DFT results

Within PBE, Sc substituting for Ta (site 3 of 3) in ZrTa5C6 [P-3m1] (6.67% Sc) is found to have an electronic DOS in a window of about ±0.4 eV centered on the Fermi energy of 0.293 states/eV per atom.